Calculated properties

With DFT (r2SCAN), we obtain for Ac3PaP2N8 (P-3m1) a Pa 5f electron count per atom (filled states) of 1.6, a protactinium 5f band centre (filled states only, valence band top at zero) of -2.60 eV, a P 3p electron count per atom (filled states) of 1.1, a phosphorus 3p band centre (filled states only, valence band top at zero) of -4.94 eV, a N 2p electron count per atom (filled states) of 4.0 and a nitrogen 2p band centre (filled states only, valence band top at zero) of -2.67 eV. With DFT (r2SCAN), we obtain for FeCrVNb (F-43m) a Fe 3d electron count per atom (filled states) of 6.7 and a normalized first moment of the occupied Fe 3d projected density of states about EF of -2.64 eV.